DFT results

Ir17Y6 (space group P-6m2, No. 187), neutral Ir vacancy
functional: DFT-r2SCAN
change of the net moment by a vacancy: 0.00 μB

Sn2LaSe2I3 (space group Cmcm, No. 63), neutral Sn vacancy
functional: DFT-r2SCAN
change of the net moment by a vacancy: 0.47 μB